Calculated properties

RaBrCl (space group Pnma, #62)
functional: r2SCAN+rVV10 shifted to the HSE06 gap
long-wavelength refractive index: 1.83
ε∞: 3.34
real part of the complex refractive index at 589 nm: 1.86
Δn(λ → ∞): 0.007
birefringence (λ = 589 nm): 0.008
Abbe value: 40

DyHg (space group Pm-3m)
functional: DFT (r2SCAN)
Re(ε) at 633 nm: 2.0
dielectric loss factor ε″ at 633 nm wavelength: 16

titanium(IV) chloride (TiCl4) (space group P2_1/c, #14)
functional: r2SCAN+rVV10
Ti 3d orbital occupancy per atom: 2.5
Cl 3p orbital occupancy per atom: 5.3
Cl 3p-band center vs. VBM (occupied states): -1.28 eV

W3V5 (space group Cmmm, #65)
functional: DFT (r2SCAN)
remark: metallic, and in good metals electrons carry most of the heat
κe (Wiedemann–Franz, 300 K): 47 W/m·K
bulk-to-shear modulus ratio: 3.58
speed of longitudinal sound waves: 5.28 km s⁻¹
shear sound velocity: 2.38 km s⁻¹
average sound velocity: 2.69 km s⁻¹
Debye temperature: 330 K
minimum phonon thermal conductivity: 0.95 W/m·K

CdAcSi (space group Imma, #74)
functional: DFT (r2SCAN)
L*: 77
CIE a*: -3
b*: 7
CIELAB chroma C*: 8

TiCr2In2S6 (space group C2/m, #12)
functional: DFT (r2SCAN)
enthalpy of formation: -0.98 eV/atom

Y2GeSe4 (space group Fd-3m, #227)
functional: r2SCAN+rVV10
Y 4d orbital occupancy per atom: 1.8
Ge 4s orbital occupancy per atom: 1.9
Ge 4s-band center vs. VBM (occupied states): -6.96 eV
Ge 4p orbital occupancy per atom: 1.8
Se 4p orbital occupancy per atom: 4.6
Se 4p-band center vs. VBM (occupied states): -2.67 eV

Zn2AgCl5 (space group Cmcm, #63)
functional: r2SCAN+rVV10
m*e (∥ layers): 0.46 mₑ
electron effective mass mn* (density of states): 0.45 mₑ
Nc at 300 K: 7.5e+18 cm⁻³
energy separation to the next conduction band: 0.35 eV
valence-band hole effective mass: 9.9 mₑ
effective hole mass in the layer plane: 8.5 mₑ

Rb4As3 (space group Cmcm, #63)
functional: hybrid DFT (HSE06)
calculated minimum direct band gap: 0.71 eV

MoInRb2F6 (space group Fm-3m, #225)
functional: r2SCAN+U
mean Bader effective charge QB of Rb: 0.91 e
mean Bader effective charge QB of In: 1.00 e
mean Bader effective charge QB of Mo: 2.12 e
mean Bader effective charge QB of F: -0.82 e

Ir4Mg (space group I4/m, #87)
functional: DFT (r2SCAN)
Re(ε) at 633 nm: -1.9
dielectric loss factor ε″ at 633 nm wavelength: 46

Al3PdRhNiHf3 (space group P-6, #174)
functional: DFT (r2SCAN)
shear modulus G: 74.0 GPa
Young's modulus E: 192 GPa
Poisson's ratio: 0.30
crystal density: 9.88 g/cm³
modulus of hydrostatic compression: 159 GPa
universal elastic anisotropy index: 0.67

AlIrSc (space group P-62m, #189)
functional: DFT (r2SCAN)
NN Ir–Al separation: 2.56 angstrom
NN Sc–Ir separation: 2.79 angstrom

AlAg2CuY4 (space group R-3m, #166)
functional: DFT (r2SCAN)
Y-4d N(EF) per eV per Y atom: 0.88
Cu-3d N(EF) per eV per Cu atom: 0.070
Ag-4d N(EF) per eV per Ag atom: 0.082
Al-3p N(EF) per eV per Al atom: 0.51

In3Ir2RhY3 (space group P-62m, #189)
functional: DFT (r2SCAN)
L*: 74
CIE a*: 0.00
b*: -6
CIELAB chroma C*: 6

Rh3Hf2 (space group C2/m, #12)
functional: DFT (r2SCAN)
resistivity–mean free path product along the worst axis: 28.2 ×10⁻¹⁶ Ω m²

Pb2CO3F2 (space group Pbcn, #60)
functional: DFT (r2SCAN)
O 2p orbital occupancy per atom: 4.7
O 2p-band center vs. VBM (occupied states): -3.25 eV
F 2p orbital occupancy per atom: 5.6
F 2p-band center vs. VBM (occupied states): -3.47 eV

CaZnAl2 (space group Cmcm)
functional: DFT (r2SCAN)
plasma frequency: 4.00 eV
RMS Fermi velocity: 6.51 ×10⁵ m/s
λ × ρ0: 21.1 ×10⁻¹⁶ Ω m²
minimum plasma frequency: 2.65 eV
max. plasma freq.: 5.40 eV
ρλ product along the best axis: 12.2 ×10⁻¹⁶ Ω m²

Mo5NbTi2 (space group I4/mmm, #139)
functional: DFT (r2SCAN)
atomic volume: 15.9 A^3/atom

USr3N4 (space group P2/c, #13)
functional: DFT (r2SCAN)
stiffness coefficient c46: -14.7 GPa

aluminium oxychloride (AlOCl) (space group Pca2_1, #29)
functional: r2SCAN+rVV10
a-axis hole mass mh,a: 1.5 mₑ
hole effective mass along the c axis: 2.2 mₑ
m*h,b: 7.0 mₑ

PdLi2P2O7 (space group Imma, #74)
functional: DFT (r2SCAN)
calculated minimum direct band gap: 1.32 eV

Rh2GdB2C (space group I4/mmm, #139)
functional: DFT (r2SCAN)
stiffness coefficient c11: 286 GPa
stiffness coefficient c12: 182 GPa
stiffness coefficient c13: 163 GPa
stiffness coefficient c33: 312 GPa
stiffness coefficient c44: 32.9 GPa
stiffness coefficient c66: 148 GPa

ZrMnO4 (space group P2/c, #13)
functional: r2SCAN+U
pressure coefficient of the band gap dE_g/dP: 6.0 meV/GPa
calculated hydrostatic deformation potential of the gap (dE_g/dlnV): -1.11 eV
calculated derivative of the smallest direct gap with respect to ln V: -2.13 eV
normalized volume derivative of the magnetic moment, (V/M)(dM/dV): 0.38
modulus of hydrostatic compression: 184 GPa

CuPdCaSr (space group Amm2, #38)
functional: DFT (r2SCAN)
width of the hyperbolic frequency range: 0.00 eV
average interband dielectric loss factor ε″ over the 800–2500 nm band: 20

Ni5S8 (space group F-43m)
functional: DFT (r2SCAN)
unscreened Drude plasma energy: 2.16 eV
lowest bulk plasmon energy: 22.02 eV
quasi-static Q_LSPR (−ε1/ε2) at 633 nm: 0.17
solar-weighted absorptance of an optically thick sample: 46 %
visible transmittance T_vis at a film thickness of 10 nm: 33 %
average interband dielectric loss factor ε″ over the 800–2500 nm band: 32

IrRh3Ni (space group P-1, #2)
functional: DFT (r2SCAN)
Ni-3d N(EF) per eV per Ni atom: 1.32
Rh-4d N(EF) per eV per Rh atom: 1.17
Ir-5d N(EF) per eV per Ir atom: 1.05

PtAgO2 (space group C2/m, #12)
functional: DFT (r2SCAN)
mean Bader effective charge QB of Ag: 0.58 e
mean Bader effective charge QB of Pt: 1.24 e
mean Bader effective charge QB of O: -0.91 e

ZnSrF4 (space group Cmc2_1, #36)
functional: DFT (r2SCAN)
a-axis hole mass mh,a: 0.80 mₑ
hole effective mass along the c axis: 14 mₑ

RbGdSeS (space group R3m)
functional: r2SCAN+rVV10 shifted to the HSE06 gap
long-wavelength refractive index: 2.23
ε∞: 4.98
real part of the complex refractive index at 589 nm: 2.36
Δn(λ → ∞): 0.109
birefringence (λ = 589 nm): 0.152
Abbe value: 12

PuAgTlCl6 (space group P-31c, #163)
functional: hybrid DFT (HSE06)
calculated VBM–CBM gap: 1.52 eV

TiMnCsBr6 (space group C2, #5)
functional: r2SCAN+U+rVV10 shifted to the HSE06 gap
calculated onset–gap separation (E_onset − E_gap): 0.27 eV
threshold energy for direct absorption of 10 per micrometer: 4.04 eV
absorption coefficient at 589 nm from direct transitions: 0.00 per μm
theoretical maximum power conversion efficiency of a 0.5 μm thick solar cell from direct absorption: 3.6 %